Formula  Space group  Case  Functional  net magnetic moment μ [Bohr magnetons per atom]
MoClI<sub>3</sub>  #186  in the HfClI<sub>3</sub> lattice  r2SCAN  0.40